Calculated properties

The Al_Ti^{0} defect (next to 6 Al, 1 Pt and 7 Ru) in Ti2Ru4PtAl3 (R3m) (30-atom cell, from the pure elements) was studied in r2SCAN+SOC (remark: doubtful: it includes the strain energy of another functional's geometry), where its defect formation enthalpy ΔHf equals 0.44 eV.
The V_Ag^{0} defect in Mg6Ag2Ga (P-3m1) (36-atom cell, from the pure elements) was studied in HSE06 (remark: doubtful: it includes the strain energy of another functional's geometry), where its defect formation enthalpy ΔHf equals 0.87 eV.
Within r2SCAN+SOC, the Vac_C^{0} defect (site 5 of 5) in Nb3WVC5 (R3m) (40-atom cell, from the pure elements) (remark: doubtful: it includes the strain energy of another functional's geometry) is found to have a defect formation enthalpy ΔHf of -0.52 eV.
Within PBEsol, the La_Al^{0} defect (5-fold site) in La2Ag4ZnAl3 (C222) (30-atom cell, from the pure elements) is found to have a defect formation enthalpy ΔHf of 1.37 eV.
Within LDA, the V_Sc^{0} defect in MgScNi (P4/mmm) (24-atom cell, from the pure elements) (remark: doubtful: it includes the strain energy of another functional's geometry) is found to have a defect formation enthalpy ΔHf of 2.67 eV.
A neutral Si vacancy (next to 3 Ge and 1 Si) in Sn4GeSi3 (R3m) (32-atom cell, from the pure elements) was studied in r2SCAN, where its defect formation enthalpy ΔHf equals 1.89 eV.
Within r2SCAN, a neutral As vacancy (site 1 of 3) in Ba2AgCu3As4 (P-4m2) (30-atom cell, from the pure elements) is found to have a defect formation enthalpy ΔHf of 0.68 eV.
A neutral As-on-Pd antisite (11-fold site) in ZrPd5As (P4/mmm) (28-atom cell, from the pure elements) was studied in r2SCAN+D3(BJ), where its defect formation enthalpy ΔHf equals 1.84 eV.
The V_Se^{0} defect in a sheet of BiSeBr (36-atom cell, from the pure elements) was studied in r2SCAN, where its defect formation enthalpy ΔHf equals 2.13 eV.
Within SCAN+rVV10, the V_Te^{0} defect (site 3 of 8) in BiSb5SeTe8 (P1) (30-atom cell, from the pure elements) (remark: doubtful: it includes the strain energy of another functional's geometry) is found to have a defect formation enthalpy ΔHf of 1.75 eV.
Within HSE06, the Sc_i^{0} defect in BaScCuTe3 (Cmcm) (36-atom cell, from the pure elements) (remark: doubtful: it includes the strain energy of another functional's geometry) is found to have a defect formation enthalpy ΔHf of 1.95 eV.
Within LDA, the Se_Ga^{0} defect (site 1 of 4) in Ga4Al4Se7S (P3m1) (48-atom cell, from the pure elements) (remark: doubtful: it includes the strain energy of another functional's geometry) is found to have a defect formation enthalpy ΔHf of 2.42 eV.
The In_i^{0} defect in In3GaAl4N8 (Pm) (32-atom cell, from the pure elements) was studied in PET-OMat-S (machine-learned potential), where its defect formation enthalpy ΔHf equals 6.90 eV.
Within r2SCAN, the In_La^{0} defect in LaInPo2 (Amm2) (24-atom cell, from the pure elements) is found to have a defect formation enthalpy ΔHf of 4.02 eV.
Within LDA, the V_Sr^{0} defect (next to 2 Ag, 2 Ge and 8 Si) in Sr2AgGeSi2 (Fmmm) (24-atom cell, from the pure elements) (remark: doubtful: it includes the strain energy of another functional's geometry) is found to have a defect formation enthalpy ΔHf of 3.94 eV.
The V_Te^{0} defect (site 5 of 5) in Zn6SeTe5 (Cm) (36-atom cell, from the pure elements) was studied in r2SCAN+SOC (remark: doubtful: it includes the strain energy of another functional's geometry), where its defect formation enthalpy ΔHf equals 3.29 eV.
Within PBEsol, the Au_Ge^{0} defect in CaAu2GaGe (P4/nmm) (30-atom cell, from the pure elements) is found to have a defect formation enthalpy ΔHf of 0.64 eV.
The Li_i^{0} defect in Ba2Zr3O8 (C2/m) (26-atom cell, from the pure elements) was studied in HSE06 (remark: doubtful: it includes the strain energy of another functional's geometry), where its defect formation enthalpy ΔHf equals 1.43 eV.
Within PET-OMAD-S (machine-learned potential), the V_Zn^{0} defect in MoZn3 (Pm-3m) (32-atom cell, Zn-rich) is found to have a defect formation enthalpy ΔHf of 1.89 eV.
Within PBEsol, the V_N^{0} defect (next to 1 Nb and 3 Ta) in Ta3NbC2N2 (P3m1) (32-atom cell, from the pure elements) is found to have a defect formation enthalpy ΔHf of 2.31 eV.
Within r2SCAN, a neutral Pt vacancy (site 3 of 4) in Y3Pt8Cu (Cm) (36-atom cell, from the pure elements) (remark: doubtful: it includes the strain energy of another functional's geometry) is found to have a defect formation enthalpy ΔHf of 2.06 eV.
Within PET-OMat-S (machine-learned potential), the Ag_Se^{0} defect in AgGaSe2 (P-4m2) (32-atom cell, from the pure elements) is found to have a defect formation enthalpy ΔHf of 2.26 eV.
Within vdW-DF-C09, a neutral Sc vacancy (site 1 of 4) in Sc9HfAl2 (P4/mmm) (24-atom cell, from the pure elements) (remark: doubtful: it includes the strain energy of another functional's geometry) is found to have a defect formation enthalpy ΔHf of 2.84 eV.
Within r2SCAN, the V_Ni^{0} defect (13-fold site) in Ni6Zn2Ge (P-62m) (27-atom cell, from the pure elements) is found to have a defect formation enthalpy ΔHf of 1.13 eV.
The Si_Hg^{0} defect in Tl2HgSiSe4 (I-42m) (32-atom cell, from the pure elements) was studied in r2SCAN+rVV10+SOC (remark: doubtful: it includes the strain energy of another functional's geometry), where its defect formation enthalpy ΔHf equals 0.97 eV.
Within r2SCAN, the V_Lu^{0} defect in LuScB2O6 (R-3) (40-atom cell, from the pure elements) is found to have a defect formation enthalpy ΔHf of 15.58 eV.
The Rh_Au^{0} defect in SrRhAuGa2 (P4/nmm) (30-atom cell, from the pure elements) was studied in r2SCAN, where its defect formation enthalpy ΔHf equals -0.09 eV.
The V_Se^{0} defect (next to 3 Pb and 3 Sn) in Pb2SnSeTe2 (P1) (24-atom cell, from the pure elements) was studied in LDA (remark: doubtful: it includes the strain energy of another functional's geometry), where its defect formation enthalpy ΔHf equals 2.30 eV.
The In_Se^{0} defect (3-fold site) in In5Se8 (I-4m2) (26-atom cell, Se-rich) was studied in vdW-DF3-opt2 (remark: doubtful: it includes the strain energy of another functional's geometry), where its defect formation enthalpy ΔHf equals 0.41 eV.
Within r2SCAN, the H_i^{0} defect in Ca4ZnSn2 (R-3m) (28-atom cell, from the pure elements) is found to have a defect formation enthalpy ΔHf of 0.37 eV.
A neutral Rh vacancy in Mg6RhAg (I4/mmm) (72-atom cell, from the pure elements) was studied in PET-OMat-S (machine-learned potential), where its defect formation enthalpy ΔHf equals 1.50 eV.
A neutral Sr vacancy in SrLaAg2Ge2 (P-3m1) (24-atom cell, from the pure elements) was studied in PBEsol, where its defect formation enthalpy ΔHf equals 3.77 eV.